Simulation summary

Ba₃AgIn in Cmcm / r2SCAN+rVV10 / shear modulus 9.6 GPa / Young's modulus 24.2 GPa / Poisson ratio 0.27 / density 5.09 g/cm³ / hydrostatic bulk modulus 17.1 GPa / universal anisotropy index 0.38
rock-salt potassium bromide in Fm-3m / r2SCAN+rVV10 / distance to the next valence band 0.00 eV
YCrO4 in I4122 / r2SCAN+U / field gradient Vzz (O) -4.24 ×10²¹ V/m² / field gradient's asymmetry (O) 0.98 / quadrupole coupling size (O) 2.62 MHz / highest NQR line (O) 0.696 MHz
Nb₁₂AuGa₃ in Pmmm / r²SCAN / plasma frequency 2.97 eV / rms Fermi velocity 2.04 ×10⁵ m/s / resistivity times mean free path 12.8 ×10⁻¹⁶ Ω m² / lowest plasma frequency 2.59 eV / highest plasma frequency 3.17 eV / resistivity times mean free path along best axis 11.6 ×10⁻¹⁶ Ω m²
Y₄Ag₃Al in Pmm2 / r²SCAN / mean Bader charge (Y) 1.54 e / mean Bader charge (Ag) -1.64 e / mean Bader charge (Al) -1.27 e
Y₂CuSi₃ in P6/mmm / r²SCAN / states at the Fermi level 0.31 per eV per atom
ZnScRhO₄ in Imma / r²SCAN / mean electron mass 0.62 electron masses
Y₂O₂(SeO₄) in I4₁/acd / r²SCAN / electron density of states mass 0.80 m_e / effective density of conduction states at 300 K 1.8e+19 per cm³ / distance to the next conduction band 0.21 eV / hole mass 2.2 m_e / hole density of states mass 8.3 m_e / effective density of valence states at 300 K 6e+20 per cm³
Pd₆SnTeS in I4mm / r²SCAN / unscreened plasma energy of free electrons 3.41 eV / least unscreened plasma energy over polarisations 2.33 eV / lowest plasmon 13.67 eV / plasmonic quality −ε1/ε2 at 633 nm 0.48 / sunlight absorbed by an opaque piece 38 % / daylight through a 10 nm film 26 %
La₈Cu₂Zn in C2/m / r²SCAN / colour CIELAB (L*) 86 / colour CIELAB (a*) -1 / colour CIELAB (b*) 2 / colour CIELAB (C*) 3
C₁₀H₁₃Cl₃S₂Se in P-1 / r2SCAN+rVV10 / energy of formation -0.14 eV per atom
B2 ruthenium monosilicide / r²SCAN / unscreened plasma energy of free electrons 5.80 eV / sunlight absorbed by an opaque piece 48 % / daylight through a 10 nm film 36 % / mean interband ε2 from 800 to 2500 nm 9.0